First-principles data

stannite ZnCu2SiTe4 by r²SCAN -> mean electron mass 0.23 m_e
chalcopyrite GaCuTe2 by HSE06 -> volume 27.6 Å³/atom
BaTiSi3O9 (P-6c2) by r²SCAN -> calculated band gap 3.69 eV
ScHTe (P-6m2) by r²SCAN -> rise of pressure for each kelvin at fixed volume and 300 K by r2SCAN 3.37 MPa/K
AgVO3 (Pmc21) by r²SCAN -> energy of formation -1.83 eV/atom
Na2SiO6 (P321) by r²SCAN (remark: without LO-TO splitting) -> top optical phonon 933 cm-1
gold antimonide AuSb2 (Pa-3) by linear response in PBEsol -> electron-phonon coupling λ 0.43
Zn3SiO5 (R3m) by r²SCAN -> mean electron mass 0.43 m_e
perovskite NaSbO3 (Pnma) by HSE06 -> calculated least direct gap 3.03 eV; vs experimental value: NaSbO3 (ilmenite, R-3): band gap = 3.6 eV
BiPaO4 (P4/mmm) by r²SCAN -> electronic permittivity 6.42, lowest optical vibration at Γ 80 cm⁻¹, highest vibration at Γ, with the longitudinal shift 584 cm⁻¹, mean frequency of the polar vibrations 155 cm⁻¹
CsNbMoO6 (P41) by r²SCAN -> static permittivity 115.3
intermetallic Dy2Pd3Ga5 (Ibam) by r²SCAN (remark: 4f levels left out) -> calculated band gap 0.00 eV